HfGa$_{2}$Al$_{3}$ [P$\bar{4}$m2] by HISS → theoretical band gap 0.00 eV
HfNb$_{5}$Pd$_{2}$ [Immm], +2% biaxial strain in the (100) plane, other dimensions held by HSE06 → theoretical band gap 0.00 eV
ScZrN$_{2}$ [P4/mmm], -1.5% uniaxial strain along [110] by AM05 → theoretical band gap 0.00 eV
ordered MgSn$_{0.5}$Ge$_{0.5}$As$_{1.5}$P$_{0.5}$ [P1] by HSE06 → theoretical band gap 1.62 eV
Hf$_{5}$Si [R32] by HSE12s → theoretical band gap 0.00 eV
Al$_{2}$NP [P$\bar{4}$m2], -2.4% uniaxial strain along [100], other dimensions held by LDA → theoretical band gap 0.00 eV
MgLuPt$_{2}$Al$_{2}$ [P$\bar{3}$m1], on the lattice of MgLaPt2Al2 by HSE12s+SOC → theoretical band gap 0.00 eV
B3 BeS by DD-r2SCANH → theoretical band gap 4.69 eV [expt.: band gap 5.5 eV]
NaLiCdO$_{2}$ [P3m1] by r2SCAN0+SOC → theoretical band gap 3.44 eV
TaRh$_{2}$Al [P4/mmm] by HSE06 → theoretical band gap 0.00 eV
Ta$_{2}$NiIrPt$_{2}$Zn$_{2}$ [C222], +0.8% biaxial strain in the (001) plane by rev-vdW-DF2 → theoretical band gap 0.00 eV
NaAgC$_{2}$ [P4/mmm] by r2SCAN → theoretical band gap 1.17 eV
Zn4Se2STe [Cm] by N12 → theoretical band gap 0.98 eV
GaNbO$_{4}$ [P2/c] by HSE06 → theoretical band gap 4.68 eV
MgTi$_{2}$Mo [P4/mmm] by HISS → theoretical band gap 0.00 eV
CaTiF$_{6}$ [Fm$\bar{3}$m], +2% uniaxial strain along [110] by HSE06 → theoretical band gap 7.04 eV